{"formula": "AgMoTeO₆", "sg": "#163", "xc": "DFT-r2SCAN", "bulk modulus [GPa]": 79}
{"formula": "Zn₂TeSe", "sg": "#160", "xc": "r²SCAN+rVV10", "bulk modulus [GPa]": 58}
{"formula": "Y₃ZnGa₃", "sg": "#12", "xc": "DFT-r2SCAN", "bulk modulus [GPa]": 76}
{"formula": "CaPdAsO₆", "sg": "#149", "xc": "DFT-r2SCAN", "bulk modulus [GPa]": 120}
{"formula": "Nb5Cr4Al", "sg": "P4/mmm", "xc": "DFT-r2SCAN", "bulk modulus [GPa]": 179}
{"formula": "KZnInCl₄", "sg": "#11", "xc": "r²SCAN+rVV10", "bulk modulus [GPa]": 17}
{"formula": "SrLaON", "sg": "#123", "xc": "DFT-r2SCAN", "bulk modulus [GPa]": 112}
{"formula": "Cu₂CrS₄", "sg": "#121", "xc": "r²SCAN+rVV10", "bulk modulus [GPa]": 35}
{"formula": "BiSnSe₃", "sg": "#11", "xc": "r²SCAN+rVV10", "bulk modulus [GPa]": 36}
{"formula": "Cr₃IrN", "sg": "#221", "xc": "DFT-r2SCAN", "bulk modulus [GPa]": 194}
{"formula": "LaTaO4", "sg": "P21/c", "xc": "DFT-r2SCAN", "bulk modulus [GPa]": 136}
{"formula": "BaZnOS", "sg": "P3m1", "xc": "DFT-r2SCAN", "bulk modulus [GPa]": 63}
{"formula": "CrFeIr₂", "sg": "#25", "xc": "DFT-r2SCAN", "bulk modulus [GPa]": 223}
{"formula": "Sc2Ta3C4", "sg": "C2/m", "xc": "DFT-r2SCAN", "bulk modulus [GPa]": 214}
{"formula": "Ni6CuSb", "sg": "P-6m2", "xc": "DFT-r2SCAN", "bulk modulus [GPa]": 191}
{"formula": "HgZnS₂", "sg": "#115", "xc": "DFT-r2SCAN", "bulk modulus [GPa]": 68}
{"formula": "SiO2", "sg": "Cmcm", "xc": "DFT-r2SCAN", "bulk modulus [GPa]": 126, "lab value": "SiO2 (amorphous): bulk modulus = 36.5 GPa (isothermal)"}
{"formula": "MgZr3O", "sg": "Pm-3m", "xc": "DFT-r2SCAN", "bulk modulus [GPa]": 123}
{"formula": "AgIrAsO₆", "sg": "#163", "xc": "DFT-r2SCAN", "bulk modulus [GPa]": 98}
{"formula": "Be₂Ge₂AsP₃", "sg": "#5", "xc": "DFT-r2SCAN", "bulk modulus [GPa]": 87}
{"formula": "Sr₂Pt₃Zn₄Sn", "sg": "#115", "xc": "DFT-r2SCAN", "bulk modulus [GPa]": 89}
{"formula": "Ba2MgAu4Zn3", "sg": "P-4m2", "xc": "DFT-r2SCAN", "bulk modulus [GPa]": 60}
{"formula": "paraelectric hexagonal YMnO₃", "xc": "r²SCAN+U", "bulk modulus [GPa]": 171}
{"formula": "HgC₂NH₂I₂", "sg": "#2", "xc": "r²SCAN+rVV10", "bulk modulus [GPa]": 10}
{"formula": "Mg₄Pd₅In", "sg": "#123", "xc": "DFT-r2SCAN", "bulk modulus [GPa]": 108}
{"formula": "Ag₂CrF₇", "sg": "#15", "xc": "r²SCAN+U", "bulk modulus [GPa]": 62}
{"formula": "ZrSnSi₂O₇", "sg": "#5", "xc": "DFT-r2SCAN", "bulk modulus [GPa]": 122}
{"formula": "BaIrInSn", "sg": "R3m", "xc": "DFT-r2SCAN", "bulk modulus [GPa]": 62}
{"formula": "Nb₃AuC₂", "sg": "#194", "xc": "DFT-r2SCAN", "bulk modulus [GPa]": 226}
{"formula": "C14H9CuNO5", "sg": "P21", "xc": "r²SCAN+rVV10", "bulk modulus [GPa]": 21}
{"formula": "EuRh₃B₂", "sg": "#191", "xc": "DFT-r2SCAN", "bulk modulus [GPa]": 207}
{"formula": "YCu₇O₁₂", "sg": "#204", "xc": "DFT-r2SCAN", "bulk modulus [GPa]": 210}